Computed values

1. Ga3Te3I (Pnma): hybrid DFT (HSE06) calculated electronic band gap 1.96 eV
2. MnRh2IrO8 (Cmmm): r²SCAN+U magnetization M 0.12 μB/atom